Simulation summary

Calculations on KYIn2I3Cl3 in P1 with hybrid DFT (HSE06) (remark: doubtful: the cell and its end members may not have kept one structure) yield an alloy formation enthalpy from the R3 parent compounds KYIn$_{2}$Cl$_{6}$ and KYIn$_{2}$I$_{6}$ of 0.148 meV atom⁻¹.